Calculated properties

Sn3Ca5H (Fmmm), Cd replacing Ca (Cd_Ca) (4-fold site), 1 in 20 / PET-OMat-S (machine-learned potential) / energy of substitution 0.82 eV
Mo6WTa2 (C2/m), (001) slab, 9.8 Å film / r2SCAN+SOC (remark: doubtful: it includes the strain energy of another functional's geometry) / surface energy per unit area 3.39 J/m^2
CaNbO3 (R3c) / HISS / theoretical E_g 0.00 eV
Ni3Cu2Pt2Rh (C2/m) / MACE-MPA-0 (machine-learned potential) / transverse elastic wave velocity in the polycrystal 2.529 km/s / elastic-constant Debye temperature T_D 359.6 K
Ag3Pt2, (110)-oriented film, about 9 Å thick ({210} on the underlying cubic axes), with Li for the outermost Ag / PBEsol / mean nearest-neighbor separation 2.684 Å / thickness between the outermost atoms 7.763 Å / d_NN between a substituted site and the rest of the film 2.634 Å
Al2CuNi3Hf2 (P3m1), (11-20) slab, 8.2 Å film / HSE06 (remark: doubtful: it includes the strain energy of another functional's geometry) / surface energy per unit area 2.19 J/m^2
HfSiS (P4/nmm), neutral vacant Hf site (Vac_Hf), 24-atom cell, from the pure elements / MS2 (remark: doubtful: it includes the strain energy of another functional's geometry) / formation enthalpy 4.10 eV
SnHf5Sb2 (I4/mcm), (101) slab, 7.5 Å film / vdW-DF-C09 (remark: doubtful: it includes the strain energy of another functional's geometry) / surface energy per unit area 1.68 J/m^2
V2NiSe6 (C2/m), Ti replacing vanadium (Ti_V), 1 in 6 / MS-B86bl / N(E) within ~0.4 eV of E_F 0.332 states/eV per atom
RbSnCl3 (P21/m), (100) surface, 10.9 Å film / HSE06 / theoretical smallest direct gap 4.330 eV
Zr3HfS6Se2 (P2/m), vanadium replacing Zr (site 3 of 3), 1 in 6 / HSE06+D3(BJ) (remark: doubtful: it includes the strain energy of another functional's geometry) / energy of substitution 2.77 eV
CaSb (P63/mmc), neutral Sb vacancy, 32-atom cell / WC / theoretical HOMO-LUMO gap 0.000 eV